DFT results

When La2Pd in R-3m is calculated with DFT (PBEsol), the mass per unit volume is 7.085 g/cm^3, the mean distance to the closest neighbouring atom is 2.924 Å, the a-axis lattice constant is 4.380 Å, the cell parameter along the c axis is 16.26 Å and the Pd-site bond length averaged over the 6 nearest neighbours is 2.924 Å.
When AgAu3Ge in C2/c is calculated with DFT (PBEsol), the mass per unit volume is 15.00 g/cm^3, the mean distance to the closest neighbouring atom is 2.836 Å, the a-axis lattice constant is 4.959 Å, the b-axis lattice constant is 14.45 Å, the cell parameter along the c axis is 4.968 Å and the ∠(a, c) of the conventional cell is 106.3 degrees.
When ordered Rb1.5KLi0.5Bi in R-3m is calculated with HSE06 hybrid DFT, the mass per unit volume is 3.734 g/cm^3, the mean distance to the closest neighbouring atom is 3.365 Å, the a-axis lattice constant is 6.242 Å, the cell parameter along the c axis is 30.03 Å and the first-shell ⟨d⟩ at the Bi site is 2.703 Å.
When Co5AgAl6 in Cmmm is calculated with r2SCAN meta-GGA, the mass per unit volume is 6.419 g/cm^3, the mean distance to the closest neighbouring atom is 2.447 Å, the a-axis lattice constant is 4.085 Å, the b-axis lattice constant is 12.27 Å, the cell parameter along the c axis is 5.829 Å and the Ag-site bond length averaged over the 14 nearest neighbours is 2.723 Å.
When S in Cmme is calculated with HSE06+D3, the mass per unit volume is 2.046 g/cm^3, the mean distance to the closest neighbouring atom is 1.860 Å, the a-axis lattice constant is 3.850 Å, the b-axis lattice constant is 10.11 Å, the cell parameter along the c axis is 5.350 Å and the first-shell ⟨d⟩ at the S site is 1.860 Å. In experiments on S (rhombic α, Fddd), the density is 2.07 g/cm³ (293 K).
When PtTe2 in P6_3mc is calculated with r2SCAN+D3(BJ), the mass per unit volume is 9.517 g/cm^3, the mean distance to the closest neighbouring atom is 2.689 Å, the a-axis lattice constant is 3.994 Å, the cell parameter along the c axis is 11.38 Å and the shortest interatomic distance involving Pt is 2.688 Å. Experiment gives PtTe2 (CdI2 type, P-3m1) a density of 9.8 g/cm³ (single crystal, slightly Pt-deficient, trace S, hydrostatic weighing).
When ordered CaZr0.5Ti0.5N2 in P4mm is calculated with HSE06 hybrid DFT, the mass per unit volume is 3.908 g/cm^3, the mean distance to the closest neighbouring atom is 2.057 Å, the a-axis lattice constant is 3.850 Å, the cell parameter along the c axis is 7.889 Å and the first-shell ⟨d⟩ at the Ca site is 2.951 Å.
We ran r2SCAN meta-GGA on ZrFeCo in Imma and found that its mass per unit volume is 7.915 g/cm^3, its mean distance to the closest neighbouring atom is 2.588 Å, its a-axis lattice constant is 4.901 Å, its b-axis lattice constant is 5.123 Å, its cell parameter along the c axis is 6.885 Å and its Zr-site bond length averaged over the 16 nearest neighbours is 2.943 Å.
We ran DFT (PBEsol) on CuFe5Se8 in F-43m (remark: doubtful) and found that its mass per unit volume is 6.840 g/cm^3, its mean distance to the closest neighbouring atom is 2.273 Å, its a-axis lattice constant is 9.818 Å and its first-shell ⟨d⟩ at the Fe site is 2.362 Å.
We ran DFT (PBEsol) on EuPtAl2 in R-3m and found that its mass per unit volume is 7.997 g/cm^3, its mean distance to the closest neighbouring atom is 2.696 Å, its a-axis lattice constant is 4.251 Å, its cell parameter along the c axis is 15.96 Å and its shortest interatomic distance involving Pt is 2.529 Å.
We ran r2SCAN meta-GGA on Hf4Si2GeZn in P-6m2 and found that its mass per unit volume is 9.552 g/cm^3, its mean distance to the closest neighbouring atom is 2.672 Å, its a-axis lattice constant is 3.671 Å, its cell parameter along the c axis is 13.53 Å and its Si-site bond length averaged over the 6 nearest neighbours is 2.633 Å.
We ran r2SCAN meta-GGA on La8Pd2Ag in C2/m and found that its mass per unit volume is 6.954 g/cm^3, its mean distance to the closest neighbouring atom is 2.964 Å, its a-axis lattice constant is 19.02 Å, its b-axis lattice constant is 5.405 Å, its cell parameter along the c axis is 7.009 Å and its ∠(a, c) of the conventional cell is 108.3 degrees.
When VZnBi in I4/mmm is calculated with r2SCAN meta-GGA, the mass per unit volume is 9.441 g/cm^3, the mean distance to the closest neighbouring atom is 2.747 Å, the a-axis lattice constant is 4.104 Å, the cell parameter along the c axis is 13.59 Å and the V-site bond length averaged over the 12 nearest neighbours is 2.830 Å.
We ran DFT (PBEsol) on Mn5Tl2Al in I4/mmm (remark: not the ground state) and found that its mass per unit volume is 10.25 g/cm^3, its mean distance to the closest neighbouring atom is 2.595 Å, its a-axis lattice constant is 4.010 Å, its cell parameter along the c axis is 14.32 Å and its Tl-site bond length averaged over the 8 nearest neighbours is 2.845 Å.
When C5H8Se3 in C2/c is calculated with HSE06+D3, the mass per unit volume is 2.344 g/cm^3, the mean distance to the closest neighbouring atom is 1.275 Å, the a-axis lattice constant is 11.79 Å, the b-axis lattice constant is 8.132 Å, the cell parameter along the c axis is 9.432 Å and the ∠(a, c) of the conventional cell is 107.0 degrees.
When TiGeO4 in Cmmm is calculated with r2SCAN meta-GGA, the mass per unit volume is 5.143 g/cm^3, the mean distance to the closest neighbouring atom is 1.909 Å, the a-axis lattice constant is 6.389 Å, the b-axis lattice constant is 6.425 Å, the cell parameter along the c axis is 2.902 Å and the Ti-site bond length averaged over the 6 nearest neighbours is 1.953 Å.
When MnFe2Si in Pm-3m is calculated with r2SCAN meta-GGA (remark: not the ground state), the mass per unit volume is 7.478 g/cm^3, the mean distance to the closest neighbouring atom is 2.376 Å and the a-axis lattice constant is 5.572 Å.
When Ba3SrAu2O in Cmmm is calculated with DFT (PBEsol), the mass per unit volume is 6.905 g/cm^3, the mean distance to the closest neighbouring atom is 2.830 Å, the a-axis lattice constant is 7.292 Å, the b-axis lattice constant is 16.43 Å and the cell parameter along the c axis is 7.302 Å.
When AlPGeS in P3m1 is calculated with HSE06+D3, the mass per unit volume is 3.039 g/cm^3, the mean distance to the closest neighbouring atom is 2.317 Å, the a-axis lattice constant is 3.599 Å, the cell parameter along the c axis is 7.922 Å and the Ge-site bond length averaged over the 4 nearest neighbours is 2.367 Å.
When Pd6AlSb in Amm2 is calculated with r2SCAN meta-GGA, the mass per unit volume is 10.65 g/cm^3, the mean distance to the closest neighbouring atom is 2.731 Å, the a-axis lattice constant is 7.871 Å, the b-axis lattice constant is 5.582 Å and the cell parameter along the c axis is 16.77 Å.
When CdFeRh4Al2 in P4/mmm is calculated with r2SCAN meta-GGA, the mass per unit volume is 9.379 g/cm^3, the mean distance to the closest neighbouring atom is 2.608 Å, the a-axis lattice constant is 4.277 Å, the cell parameter along the c axis is 6.135 Å and the Cd-site bond length averaged over the 8 nearest neighbours is 2.681 Å.
We ran r2SCAN meta-GGA on Ta4VFe5 in P4/mmm (remark: doubtful) and found that its mass per unit volume is 12.45 g/cm^3, its mean distance to the closest neighbouring atom is 2.620 Å, its a-axis lattice constant is 3.037 Å, its cell parameter along the c axis is 15.24 Å and its first-shell ⟨d⟩ at the Fe site is 2.722 Å.
When TaFe4Cd in F-43m is calculated with r2SCAN meta-GGA, the mass per unit volume is 10.48 g/cm^3, the mean distance to the closest neighbouring atom is 2.569 Å, the a-axis lattice constant is 6.892 Å and the Cd-site bond length averaged over the 16 nearest neighbours is 2.890 Å.
We ran r2SCAN meta-GGA on ZnHf4In5 in P4/mmm and found that its mass per unit volume is 10.67 g/cm^3, its mean distance to the closest neighbouring atom is 3.068 Å, its a-axis lattice constant is 3.128 Å, its cell parameter along the c axis is 21.52 Å and its Hf-site bond length averaged over the 12 nearest neighbours is 3.121 Å.
When TaTe2 in P-6m2 is calculated with r2SCAN+D3(BJ), the mass per unit volume is 8.970 g/cm^3, the mean distance to the closest neighbouring atom is 2.791 Å, the a-axis lattice constant is 3.691 Å, the cell parameter along the c axis is 27.37 Å and the Te-site bond length averaged over the 3 nearest neighbours is 2.792 Å. Experimentally, TaTe2 (phase not stated) has a density of 9.4 g/cm³ (monoclinic).
We ran r2SCAN meta-GGA on Au2Cu2O3 in I4_1/amd and found that its mass per unit volume is 10.09 g/cm^3, its mean distance to the closest neighbouring atom is 1.978 Å, its a-axis lattice constant is 5.971 Å, its cell parameter along the c axis is 10.51 Å and its Au-site bond length averaged over the 2 nearest neighbours is 2.027 Å.
We ran r2SCAN meta-GGA on La3Ru2Ge3 in C2/m and found that its mass per unit volume is 7.350 g/cm^3, its mean distance to the closest neighbouring atom is 2.717 Å, its a-axis lattice constant is 16.32 Å, its b-axis lattice constant is 4.497 Å, its cell parameter along the c axis is 5.254 Å and its ∠(a, c) of the conventional cell is 101.2 degrees.
We ran r2SCAN meta-GGA on ordered Sn3.5Si0.5C3 in R3m and found that its mass per unit volume is 5.878 g/cm^3, its mean distance to the closest neighbouring atom is 2.020 Å, its a-axis lattice constant is 3.355 Å, its cell parameter along the c axis is 80.95 Å and its C-site bond length averaged over the 4 nearest neighbours is 2.002 Å.
We ran r2SCAN meta-GGA on Sc2Sn3N4 in P-3m1 and found that its mass per unit volume is 6.321 g/cm^3, its mean distance to the closest neighbouring atom is 2.267 Å, its a-axis lattice constant is 3.233 Å, its cell parameter along the c axis is 14.57 Å and its first-shell ⟨d⟩ at the Sn site is 2.431 Å.
When InAgO in Cmme is calculated with DFT (PBEsol), the mass per unit volume is 7.400 g/cm^3, the mean distance to the closest neighbouring atom is 2.154 Å, the a-axis lattice constant is 6.899 Å, the b-axis lattice constant is 8.680 Å, the cell parameter along the c axis is 3.578 Å and the Ag-site bond length averaged over the 2 nearest neighbours is 2.107 Å.
We ran DFT (PBEsol) on CoRu3Ni3 in Imm2 and found that its mass per unit volume is 10.86 g/cm^3, its mean distance to the closest neighbouring atom is 2.476 Å, its a-axis lattice constant is 2.584 Å, its b-axis lattice constant is 3.598 Å, its cell parameter along the c axis is 17.70 Å and its first-shell ⟨d⟩ at the Ru site is 2.564 Å.
When ordered In0.5Ga0.5Te0.5S0.5 in R3m (100% unlike-species pairs, Cm ordering) is calculated with HSE06+D3, the mass per unit volume is 4.930 g/cm^3, the mean distance to the closest neighbouring atom is 2.543 Å, the a-axis lattice constant is 7.963 Å and the cell parameter along the c axis is 25.33 Å.